compound; space group; system; functional; result
MnFeNi6; P4/mmm; +1.2% biaxial strain in the (110) plane; DFT-PBE; "a 3.566 Å; c lattice constant 7.196 Å; calculated density 8.400 g/cm³; mean nearest-neighbour distance 2.498 Å; shortest Ni–neighbor distance in the first coordination shell 2.498 Å; longest Ni bond length in the first coordination shell 2.555 Å"
zinc sulphide; P3m1, #156; ε_biax = -3.6% in the (0001) plane, all other strains zero; DFT-r2SCAN; "mean nearest-neighbour distance 2.276 Å; shortest S–neighbor distance in the first coordination shell 2.275 Å; longest S bond length in the first coordination shell 2.287 Å"
TaWMo2; P2/m, #10; -1% isotropic strain within the (001) plane; PET-OMAD-S (machine-learned potential); volume 15.8 Å³ per atom
Ir5CoSi2Ge; Pm, #6; -; DFT-PBEsol; average Ir-site bond length (first coordination sphere) 2.719 Å